DFT results

compound, space group, system, theory, remark, result
silicon, -, "Ta_Si, charge -1, spin 1, about Td symmetry, nucleus: Si with 3 Si at 2.34 Å and 1 Ta at 2.49 Å, 2.49 Å from the atom with the most spin, mean of 4 alike", PBEsol on HSE06 geometries, the isotropic part lacks core polarization, ²⁹Si a_iso 18.5 MHz; ²⁹Si anisotropic hyperfine parameter b (with A∥ = a + 2b) 0.37 MHz
alpha-alumina, R-3c, "Mg_Al-V_Al, charge -1, spin 1/2, about C1 symmetry, nucleus: Al with 6 O at 1.76 to 2.08 Å, 1.92 Å from the atom with the most spin", DD-PBE0 on HSE06 geometries, the ground state is unsure; the isotropic part lacks core polarization, isotropic component of the aluminum-27 hyperfine interaction -16.1 MHz; ²⁷Al anisotropic hyperfine constant b (A∥ = a + 2b) 1.38 MHz
aqueous cleavage of the Si-O bond of Si(OH)3-OC2H5 (a cluster model of deposited SiO2) by F⁻, -, "3 additional explicit H₂O, etchant at 1 mol L⁻¹, associative reaction path", LC-ωPBE-D3(BJ)/SMD//B3LYP-D4, this method missed its lab check; the change with temperature is unreliable, log10 of the Eyring rate constant per bond (s⁻¹) at 80 °C and 1 M etchant -1.3
a-MoO₃ with 4.1 OH/nm² (Mo native oxide model), -, "reaction O-H* + Hf(NMe2)4 → O-Hf(NMe2)3* + HNMe2 (Hf(NMe2)4 = tetrakis(dimethylamido)hafnium) at a full inhibitor layer of acetic acid (bound by AcOH + OH* → C2H3O2* + H2O; 4.1 per nm²), less one molecule per cell,, surface cell area 1.46 nm², p = 10 Pa", transition-state theory on rev-vdW-DF2//r2SCAN+rVV10, "not checked against measurements; a structure isn't fully relaxed; from a constrained structure, not a true saddle; its electronic state is in doubt; one patch of a glass that a learned potential made; the reference layer relaxed to a lower form; the true top may be higher; with estimated vibrations", "E_a(from adsorbed state, 250 °C) in the Arrhenius rate law 0.19 eV; log10 k_fwd (k_fwd in s⁻¹, adsorbed reactant) at 250 °C 11.3; log10 of the backward rate constant (s⁻¹) at 250 °C 3.3"
excess Au atom in non-crystalline Ta₂N, -, "seeded in the largest open-volume sites and relaxed, site-averaged", r2SCAN, not checked against measurements; a learned potential made the glass; the glass settled further at some sites, incorporation energy with respect to bulk Au 0.20 eV
V_O defect in amorphous InGaZnO₄ generated with a cooling rate of 3 K/ps, -, averaged over samples, HSE06 (relaxed in HSE06), a learned potential made the glass; not checked against measurements, "macroscopic migration barrier, highest saddle on the easiest long-range path minus deepest-site energy, q = +2 1.61 eV"
non-crystalline Si₃N₄ with 4.3 surface NH₂ and 4.3 surface NH per square nanometer, -, "reaction N-H* + Hf(OiPr)4 → N-Hf(OiPr)3* + iPrOH (Hf(OiPr)4 = tetraisopropoxohafnium) at a full inhibitor layer of acetylacetone (enol) (bound by Hacac + NH2* → C5H7O2* + NH3; 3.4 per nm²), less one molecule per cell,, 1.16 nm² surface unit cell", rev-vdW-DF2//r2SCAN+rVV10, "not checked against measurements; from a constrained structure, not a true saddle; its edge-sharing tetrahedra may be unusually reactive; one patch of a glass that a learned potential made; the slab has a lower form", "energy of the transition state with respect to the separated reactants 1.86 eV; TS energy on the inhibited surface relative to that on the uninhibited surface, each at its best site 2.74 eV"
cyclo[C(CH₃)(O)CHCHCHCHCH](ads) on Mo(110), -, -, rev-vdW-DF2, -, nearest surface Mo distance from adsorbate O 2.11 Å; nearest surface Mo distance from adsorbate C 2.21 Å; longest intra-adsorbate C-C bond length 1.53 Å; C–O bond length in the adsorbate 1.50 Å
gas-phase release of a singly charged bromine cation from SbFBr⁺ to form SbF, -, -, ωB97M-V//ωB97X-D3(BJ), not checked against measurements, dissociation energy (T = 0 K) 6.08 eV
NbAs, I41md, "free-standing 0.59 nm thick (001) film, 4 atomic layers, unlike faces with the top one Nb-terminated, with 8.3 H atoms/nm² adsorbed in an ordered layer on the top face", PBEsol on rescaled r2SCAN geometries, not checked against measurements, [E(slab + n H) − E(slab) − (n/2) E(H₂)]/n without ZPE -0.91 eV
pristine m-HfO₂(001), -, "ordered monolayer of the alcohol C4H10O (R-OH → RO* + H*, R = butyl, H* on a surface anion), grafting density 3.79 molecules/nm², 1 per simulation cell", rev-vdW-DF2, this kind of calculation missed its lab check, "ML thickness (top atom of uncoated substrate to top atom of film, leaving out H) 3.6 Å"
surface obtained by adsorbing 1.7 HCl per nm² on the bare (111) face of bixbyite-structured In₂O₃, -, surface unit cell of 1.78 nm², r2SCAN+rVV10, from a provisional projection, mean H-O ICOHP for added H bonded to 1 O -9.31 eV; mean H-O bond order (ICOBI) for added H bonded to 1 O 0.82